| Crystal | Case | Theory | Remark | Energy relative to the polar Pca21 phase [meV per formula unit] |
|---|---|---|---|---|
| antipolar orthorhombic (Pbca) Hf0.75Zr0.25O2 with Sr on 3.12% of the cation sites and compensating vacancies on 1.56% of the O sites | stress-free, one quasi-random Hf23Zr8SrO63 cell | r2SCAN meta-GGA | not checked against measurements | -17.0 |